Calculated properties

otherwise clean InN(101̄0) surface, reaction H2(g) + C2H5* → H* + C2H6(g) (exchange with a surface group; the molecule's H atom bonds to the surface group's C atom, and the rest of the molecule stays on the surface) at a surface In atom, a neighbouring N bears H, 1.61 nm² cell
functional: r2SCAN+rVV10
remark: not checked against measurements
activation energy from the adsorbed state: 1.09 eV
apparent activation energy (TS relative to the separated reactants): 0.93 eV
reverse reaction barrier relative to the adsorbed product state: 1.16 eV
energetic span of the reaction path, desorption included (largest rise from any state to a later one): 1.09 eV

SiBCN (amorphous, 8 at% H, model formula Si₂₈B₂₄N₅₄C₈H₁₀), reaction B-C + CH3OH → B-OCH3 + H-C of one molecule with one B-C bond, at one 1.53 Å bond picked for a low transition state, with the attacked B bonded to 2 N and 1 C, and the leaving C to 2 B and 2 Si at angles of 86°, 113° and 129° to the bond
functional: r2SCAN+rVV10
remark: this method missed its lab check on reaction energies; the glass is a bond-switching model; this glass's gap and easiest reactions may be those of defects
energy of reaction from the separated gas molecule and glass, negative when energetically favored: -0.44 eV

BAs (F-43m), cleavage on the (110) plane, cut between atomic planes 1.69 Å apart, with B and As outermost on both sides
functional: r²SCAN
remark: not checked against measurements
relaxed W_sep (1×1 cell, total for the two surfaces): 3.15 J m-2
sum of the unrelaxed surface energies of the two cleavage faces (γ_1 + γ_2): 4.97 J m-2
maximum traction under rigid separation: 36.4 GPa
opening δ at σ_max: 0.6 Å
rigid separation energy per cut bond: 2.51 eV

(Be, Ti)-codoped w-GaN with Be on 4.17% and Ti on 4.17% of cation sites, stress-free, one quasi-random Ga44Be2Ti2N48 cell, uniform polarization reversal through the layered hexagonal structure
functional: r²SCAN
remark: not checked against measurements
activation barrier for ferroelectric switching: 440.3 meV per formula unit
end-point energy difference of the switching path (final minus initial) at fixed dopant arrangement: -0.7 meV per formula unit
ferroelectric polarization P_s along c, half of the total reversal 2P_s: 133.8 μC cm⁻²

AlMeCl2 adsorbed on Si(111), with one H on each top Si atom, coverage 0.87 per nm², intact
functional: r2SCAN+rVV10
remark: not checked against measurements; counts from the monomer, though the vapour can be largely dimers
adsorption energy (negative if bound): -0.51 eV

polar Pca2₁ ZrO₂ with cation-site fractions of 6.25% Ba and 12.5% Nb, stress-free, one quasi-random Zr26Nb4Ba2O64 cell
functional: r2SCAN+rVV10
Bader charge of Nb (average): 2.87 e
Bader charge of Zr (average): 2.68 e
Bader charge of Ba (average): 1.54 e
Bader charge of O (average): -1.32 e

an extra Co atom in amorphous LaAlO3, charge +2, Fermi level at mid-gap, mean over cells' lowest sites
functional: DD-PBE0 on r2SCAN geometries
remark: not checked against measurements; a learned potential made the glass
E_sol (ref. free Co atom): -3.77 eV

an O vacancy with added 2 F near the interface of amorphous La2O3 on amorphous HfO2, 0.5 Å into the amorphous HfO2 from interface 1
functional: HISS
remark: one site in one model; a lower structure may be missing; includes a wider rearrangement of the stack; not checked against measurements
ΔE_pass relative to F₂ molecules, E_F at mid-gap of a-La₂O₃ (negative = exothermic): -9.29 eV
passivation reaction energy using 2 HF as the source and giving off H₂ (negative for exothermic), with E_F at mid-gap of amorphous La₂O₃: -3.21 eV

reaction MoCp2Cl2* → MoCp2Cl* + Cl* on Mo(110) precovered with 6.8 Cl per nm², 1.75 nm² cell
functional: RPBE//rev-vdW-DF2
remark: an adsorbed state may be short-lived; no saddle, as the path falls straight to the products; the reactant is unbound in this method, so this means little
activation energy along the proposed path, from the adsorbed reactant: 0.07 eV

3C-SiC, substitutional molybdenum on the silicon site, 3C polytype, charge +1, spin 1/2, about D2d symmetry, nucleus: Si with 4 C at 1.88 to 1.89 Å, 5.34 Å from the atom with the most spin, mean of 8 alike
functional: PBEsol on HSE06 geometries
integrated spin magnetization in the atom's Voronoi volume: 0.001 electrons

monoclinic P21/c Hf₀.₅Zr₀.₅O₂ co-doped with Sr (6.25%) and Ta (12.5%) on the cation sublattice, stress-free, one quasi-random Hf13Zr13Ta4Sr2O64 cell
functional: HSE06 on r2SCAN+rVV10 geometries
remark: not checked against measurements
calculated energy band gap (counting any defect levels): 5.1 eV

gaseous Cu(acac)(SMe2), name: (acetylacetonato)(dimethyl sulfide)copper
functional: binary-encounter-Bethe (BEB) theory on G0W0 levels//ωB97X-D3(BJ)
remark: not checked against measurements
electron-impact ionisation rate coefficient for Maxwellian electrons at kT = 2 eV: 1.1e-15 m³/s
electron-impact ionisation rate coefficient for Maxwellian electrons at kT = 3 eV: 7.2e-15 m³/s
electron-impact ionisation rate coefficient for Maxwellian electrons at kT = 5 eV: 4.1e-14 m³/s
electron-impact ionisation rate coefficient for Maxwellian electrons at kT = 10 eV: 2e-13 m³/s

interstitially incorporated O close to where an amorphous HfO₂ film meets a single layer of WS₂, 0.1 Å into the monolayer WS2 from interface 1, bonded to 1 S at charge 0, bonded to 1 H + 1 Hf at charge -2
functional: HSE06+D3(BJ)
remark: one site in one model; a metastable level; the defect moves or rebonds away from this site; this method missed its lab check; includes rebonding
vertical charge transition level (-1 → -2, at the charge--1 geometry) above the valence band edge of monolayer WS₂: 2.17 eV
Franck-Condon relaxation energy in charge state -2 after the vertical transition from -1: 2.00 eV
1D configuration coordinate offset ΔQ, charge states -1/-2: 9.3 amu^½ Å

the reaction Hf(N(CH3)2)4(NH)* → Hf(HN(CH3)2)(N(CH3)2)3N* on Hf/N-terminated HfN(100)
functional: optB88-vdW//rev-vdW-DF2
remark: the same calculation in rev-vdW-DF2 missed its lab check
E_TS − E_IS, with the adsorbed reactant as initial state: 1.61 eV

aqueous oxidation of the Si-H bond of Si(OH)3-H by peracetic acid with HF, 3 further explicit waters, etchant at 1 mol/L, its parts already together, an alternative to the lowest path found, multistep oxidation
functional: r2SCAN-D4/SMD//B3LYP-D4
remark: this method missed its lab check
activation free energy at 25 °C (largest rise from the reactants or any earlier minimum): 53.4 kJ mol⁻¹

amorphous InGaZnO_x (In/Ga/Zn molar ratio 1/4/1), Ga atom (neighbours O at 1.84, 1.86 and 1.87 Å; nearest metal Zn at 2.92 Å; 1.92 Å from the defect) with the most spin in its sphere at an O vacancy holding one H (charge 0; as H on metal; the missing O was bonded to 1 In and 2 Ga; nearest metals Ga at 1.7 Å, Ga at 1.9 Å, In at 2.4 Å, Ga at 3.4 Å and Zn at 3.5 Å)
functional: LAK on r2SCAN geometries
remark: not checked against measurements; a learned potential made the glass; it may ionize in a larger cell; the isotropic part lacks core polarization; this form is never the stable one in HSE06
A_iso(⁶⁹Ga): 3144 MHz
smallest-magnitude principal value of the ⁶⁹Ga hyperfine tensor: 3063 MHz
intermediate-magnitude principal value of the ⁶⁹Ga hyperfine tensor: 3064 MHz
⁶⁹Ga hyperfine principal value (largest in magnitude): 3303 MHz